Calculated properties

PBE0-D3(BJ)/SMD//B3LYP-D4 run on cleavage of the Si–Ge bond by HF in water for the Si(GeH3)2F-GeH3 cluster model of SiGe, explicit solvation by 3 further H2O, 1 mol dm⁻³ etchant, by an associative mechanism (remark: this method missed its lab check) finished: free energy of the pre-reaction complex with respect to the isolated reactants at 25 °C = 32.1 kJ/mol, ΔG(separated reactants → TS1) for Si-F formation with 2 H transfers at 25 °C = 39.6 kJ/mol, Gibbs energy of the addition intermediate at 25 °C measured from the isolated reactants = 34.3 kJ/mol, ΔG(separated reactants → TS2) for Si–Ge bond cleavage with transfer of hydrogen at 25 °C = 85.3 kJ/mol, Gibbs energy ΔG of the post-reactive complex relative to the reactants at infinite separation (25 °C) = -34.0 kJ/mol